First-principles data

rhombohedral ScHf4N5 (space group R-3m), Mo as a dilute alloying solute; DFT-r2SCAN; heat of solution of Mo on Hf's site 0.64 eV; heat of solution of Mo on Hf's site at saturation 0.79 eV; change of volume by one atom of Mo on Hf's site -2.2 Å³